Simulation summary

crystal & space group & case & theory & energy of formation [eV] \\
\hline
ordered ZnIn$_{0.5}$Ga$_{1.5}$O$_{4}$ & R-3m & neutral lithium in an interstitial position, supercell size: 28 atoms, reference: pure elements & GGA-PBE & 0.1 \\
WGeSi & P4/nmm & neutral O interstitial, 24-atom cell, from the pure elements & GGA-PBEsol & 4.4 \\